m-ZrO2, defect pair of substitutional magnesium on the zirconium site and substitutional chlorine on the oxygen site, charge +3, on the O site with 3 Zr at 2.05 to 2.16 Å; r²SCAN (remark: such values missed their lab check, which had only other elements); initial-state Zr 3d core-level binding energy shift relative to the pristine crystal for an atom 3.0 Å from the defect center 0.84 eV; initial-state Zr 3d core-level binding energy shift relative to the pristine crystal for an atom 3.4 Å from the defect center 0.52 eV; initial-state Zr 3d core-level binding energy shift relative to the pristine crystal for an atom 3.9 Å from the defect center 0.82 eV
ordered Hf0.5Zr0.5O2 [#7], defect pair of interstitial oxygen and substitutional tantalum on the hafnium site, polar orthorhombic phase, Hf and Zr in alternate (001) planes, charge +1, on the O site with 2 Zr at 2.04 to 2.16 Å and 1 Hf at 2.13 Å; r²SCAN (remark: such values missed their lab check, which had only other elements); initial-state Zr 3d core-level binding energy shift relative to the pristine crystal for an atom 2.7 Å from the defect center 0.10 eV; initial-state Zr 3d core-level binding energy shift relative to the pristine crystal for an atom 2.9 Å from the defect center 0.13 eV; initial-state Hf 4f core-level binding energy shift relative to the pristine crystal for an atom 3.5 Å from the defect center 0.32 eV; initial-state Hf 4f core-level binding energy shift relative to the pristine crystal for an atom 3.9 Å from the defect center 0.19 eV